Mo4GaSe4S4 (Cm), neutral Mo vacancy (next to 3 Mo, 3 S and 3 Se), 26-atom cell, from the pure elements by DFT-PBEsol => defect formation enthalpy ΔH_f 2.61 eV
B1 AlAs, Vac_Al^{0}, in the aluminum-rich limit, using a cell of 54 atoms by LAK (remark: doubtful: it includes the strain energy of another functional's geometry) => defect formation enthalpy ΔH_f 0.94 eV
wurtzite CdTe (P63mc, hexagonal), Vac_Cd^{0}, in the tellurium-rich limit, using a cell of 36 atoms by DFT-PBEsol => defect formation enthalpy ΔH_f 1.72 eV
AlAg (P4/mmm), neutral Al vacancy (next to 4 Ag and 8 Al), 24-atom cell, Ag-rich by DFT (r2SCAN) (remark: doubtful) => defect formation enthalpy ΔH_f 0.65 eV
HfZrN2 (P-6m2, hexagonal), Zr_Hf^{0}, vs. pure elements, 36 atoms/cell by DFT-PBEsol (remark: doubtful) => defect formation enthalpy ΔH_f 0.06 eV
CdO (Fm-3m), neutral H interstitial, 32-atom cell, Cd-rich by PBEsol+D3(BJ) (remark: doubtful: it includes the strain energy of another functional's geometry) => defect formation enthalpy ΔH_f -0.31 eV
Al2AsP (P3m1, trigonal), Vac_Al^{0} (next to 1 As and 3 P), vs. pure elements, 32 atoms/cell by DFT-PBEsol (remark: doubtful: it includes the strain energy of another functional's geometry) => defect formation enthalpy ΔH_f 4.51 eV
Pb5S2Se3 (C2/m, monoclinic), Pb_Se^{0} (site 1 of 2), vs. pure elements, 30 atoms/cell by MACE-MPA-0 (machine-learned potential) => defect formation enthalpy ΔH_f 2.46 eV
zinc-blende AlP (F-43m), neutral Cu interstitial, 54-atom cell, P-rich by DFT (LDA) (remark: doubtful: it includes the strain energy of another functional's geometry) => defect formation enthalpy ΔH_f 1.62 eV
SnGeSi14 (P-42m, tetragonal), Li_i^{0}, vs. pure elements, 32 atoms/cell by DFT-PBEsol => defect formation enthalpy ΔH_f -0.01 eV
In2GaAsSb2 (Pmn21, orthorhombic), In_Ga^{0}, vs. pure elements, 24 atoms/cell by DFT-PBEsol (remark: doubtful) => defect formation enthalpy ΔH_f 0.18 eV
TaNbN2 (P-3m1), neutral Nb vacancy, 32-atom cell, from the pure elements by DFT-PBEsol => defect formation enthalpy ΔH_f 2.32 eV
In2GaP3 (P3m1, trigonal), Vac_In^{0} (site 1 of 2), vs. pure elements, 24 atoms/cell by r2SCAN+D3(BJ)-ATM (remark: doubtful: it includes the strain energy of another functional's geometry) => defect formation enthalpy ΔH_f 4.46 eV
Mg3Cd3S5Se (P3m1, trigonal), H_i^{0}, vs. pure elements, 36 atoms/cell by DFT-PBEsol (remark: doubtful) => defect formation enthalpy ΔH_f 1.33 eV
Ge3Si2C (P3m1, trigonal), C_Si^{0} (site 1 of 2), vs. pure elements, 24 atoms/cell by DFT (LDA) => defect formation enthalpy ΔH_f 1.14 eV
CoNiSi4 (P-1, triclinic), Si_i^{0}, vs. pure elements, 36 atoms/cell by DFT (r2SCAN) (remark: doubtful: it includes the strain energy of another functional's geometry) => defect formation enthalpy ΔH_f 4.38 eV
CsMnSb (P4/nmm, tetragonal), Vac_Sb^{0}, vs. pure elements, 24 atoms/cell by MACE-MPA-0 (machine-learned potential) (remark: doubtful) => defect formation enthalpy ΔH_f 2.85 eV
ReNCl4 (I4, tetragonal), Vac_N^{0}, vs. pure elements, 24 atoms/cell by rev-vdW-DF2 => defect formation enthalpy ΔH_f 0.12 eV
BeNi (P4/mmm, tetragonal), Be_Ni^{0}, -0.8% biaxial (001) strain, 32-atom supercell, Be-rich conditions by MACE-MPA-0 (machine-learned potential) => defect formation enthalpy ΔH_f 0.00 eV
chalcopyrite MgGeP2, Vac_Ge^{0}, vs. pure elements, 32 atoms/cell by r2SCAN+D3(BJ) (remark: doubtful: it includes the strain energy of another functional's geometry) => defect formation enthalpy ΔH_f 3.56 eV
ZrTa2C3 (P-3m1), neutral H interstitial, 24-atom cell, from the pure elements by DFT (r2SCAN) => defect formation enthalpy ΔH_f 1.63 eV
Al3GaN4 (Pm-3m, cubic), Al_Ga^{0}, vs. pure elements, 32 atoms/cell by PET-OMat-S (machine-learned potential) => defect formation enthalpy ΔH_f -2.70 eV
Li2Si (R-3m), neutral Li interstitial, 24-atom cell, Si-rich by DFT-PBE => defect formation enthalpy ΔH_f -0.38 eV
tetragonal HfO2, Vac_O^{0}, in the hafnium-rich limit, using a cell of 24 atoms by PW91 (remark: doubtful: it includes the strain energy of another functional's geometry) => defect formation enthalpy ΔH_f 0.80 eV